Calculated properties

When an unsupported nanowire of diameter 1.34 nm with its axis along [0001], made of hexagonal NTa (space group P-6m2) (38-atom Ta19N19 repeat unit, axial transport at 300 K) is calculated with PBEsol on rescaled r2SCAN geometries (remark: not checked against measurements; a lower magnetic state may have been missed), the ballistic conductance is 9.15 G₀, the Sharvin conductance per unit cross section G_Sh/A is 0.504 ×10¹⁵ S/m², the area-normalized ballistic conductance relative to bulk is 15.8, the conductivity normalised by its bulk value at the same constant τ is 12.3 and the G↑/(G↑ + G↓) in the ballistic limit (↑ = majority spin) is 48 %.
When gaseous GaMe(OAc) (name: (acetato)(methyl)gallium) is calculated with binary-encounter-Bethe (BEB) theory on G0W0 levels//ωB97X-D3(BJ) (remark: not checked against measurements), the electron energy at the ionization cross section maximum is 82 eV.
When a suspended (111)-oriented film, 1.19 nm in thickness, of cubic Au (space group Fm-3m) (slab of 5 atomic layers, ordered O adlayer (6.8 atoms/nm²) on the top surface, 300 K, transport along [10-1]) is calculated with PBEsol + non-self-consistent spin-orbit coupling on rescaled r2SCAN geometries (remark: not checked against measurements; partly reconstructed from the ideal cut), the ballistic conductance per unit width at E − E_F = -0.2 eV is 9.05 G₀/nm, the ballistic conductance per unit width at E − E_F = -0.1 eV is 8.79 G₀/nm, the ballistic conductance per unit width at E − E_F = +0.1 eV is 8.45 G₀/nm and the ballistic conductance per unit width at E − E_F = +0.2 eV is 8.49 G₀/nm.
We ran HISS on an O vacancy near the interface of SiO2 on Si0.75Ge0.25(001) strained to Si (distance from interface 1 into the Si0.75Ge0.25: 0.3 Å) (remark: one site in one model; shallow levels aren't counted) and found that its stable charge from the valence band maximum to the conduction band minimum of Si0.75Ge0.25 is 0.00 e.